CrCsSe2(11-20) slab in #166, film thickness 7.7 Å / HSE06 / net magnetic moment 0.8 μB per atom